DFT results

compound	space group	case	functional	isotropic ¹³C hyperfine coupling a [MHz]	axial ¹³C hyperfine coupling b (A∥ = a + 2b) [MHz]	net spin on the atom (in its Voronoi cell) [electrons]
4H-SiC	P63mc	P on Si's site next to interstitial C, 4H polytype, charge 0, spin 1/2, on the hexagonal site of Si, about Cs symmetry, nucleus: C with 4 Si at 1.85 to 1.89 Å, 3.76 Å from the atom with the most spin, mean of 2 alike	DD-PBE0 on HSE06 geometries	22.5	2.22	0.023